DFT results

LDA predicts that Cd4ZnS3Se2 (1 0 0) (Imm2) (8.2 Å thick film) has a VBM depth below vacuum of 5.97 eV. PET-OMAD-S (machine-learned potential) predicts that RuGe (Pm-3m) has an average volume per atom of 13.5 A^3/atom. PBEsol predicts that SnGe2SiO8 (P2) has a formation energy of -1.95 eV per atom. PBEsol predicts that the (100) surface of MnFeGaBi (Pmn21) (8.2 Å film) has a workfunction of 4.31 eV.